crystal  system  functional  remark  log10 of the equilibrium fractional coverage by the intact molecule, ignoring reactions (250 °C)
bare Ru(0001)  HfCl4 adsorbed on a full inhibitor layer of CF3COOH (bound by CF3COOH → C2O2F3* + ½ H2; 6.3 per nm²), less one molecule per cell,, 1.57 nm² cell, gas at 10 Pa  transition-state theory on rev-vdW-DF2//r²SCAN+rVV10  not checked against measurements; with estimated vibrations  -11.0
bare W(110)  bis(ethylbenzene)molybdenum adsorbed, 1.13 nm² cell, gas at 10 Pa  transition-state theory on optB88-vdW//r²SCAN+rVV10  not checked against measurements; a lower, reacted state exists; a structure isn't fully relaxed; crowded by its periodic images; the adsorbed molecule has a nearly broken bond  0.0